Computed values

compound	system	functional	remark	result
H at an interstitial site in amorphous In-Si-Zn oxide (In:Si:Zn = 3:1:2 at. ratio)	Fermi level at the conduction band minimum, against ½H2	HSE06 (relaxed in HSE06)	a learned potential made the glass; not checked against measurements	standard deviation over samples of the formation energy at the most stable site (charge +1) 0.11 eV; standard deviation over samples of the formation energy at the most stable site (charge -1, counting only the hydride at -1) 0.24 eV
O-site vacancy in a low-density amorphous InGaZnO$_4$ model (5.24 g/cm³)	Fermi level at the conduction band minimum, against ½O2	r2SCAN	a learned potential made the glass; not checked against measurements	standard deviation over samples of the formation energy at the most stable site (charge +2) 0.20 eV